DFT results

crystal	space group	method	formation energy [eV/atom]
ScPt5Pb2	I4/mmm	r2SCAN	-0.62